Simulation summary

## O vacancy with 2 N in place of 2 O beside it near the interface of orthorhombic Hf0.5Zr0.5O2(100) on amorphous SiO2, at a depth of 0.7 Å in orthorhombic Hf0.5Zr0.5O2, measured from interface 1
HSE06 results
remark: one site in one model; this method missed its lab check
isotropic 14N hyperfine parameter at the most spin-polarized atom in charge state +1: 20.1 MHz